First-principles data

HSE06 hybrid DFT gives K₃AuS₂ (#167) a formation energy per atom of -1.05 eV/atom. r2SCAN meta-GGA predicts that VMo₄Si₃ (#140) has a formation energy per atom of -0.48 eV/atom.